## monoclinic SnGe [#8]
r2SCAN+D3(BJ) results
D(E) averaged from about 0.4 eV below to about 0.4 eV above E_F: 0.033 states/eV per atom

## ScInBiO2 [I4mm]
OFR2 results
D(E) averaged from about 0.4 eV below to about 0.4 eV above E_F: 0.204 states/eV per atom

## monoclinic BaZnF5 [#15]
optB88-vdW results
D(E) averaged from about 0.4 eV below to about 0.4 eV above E_F: 1.003 states/eV per atom

## orthorhombic YPdAuAg [#22]
HSE06 hybrid DFT results
D(E) averaged from about 0.4 eV below to about 0.4 eV above E_F: 0.365 states/eV per atom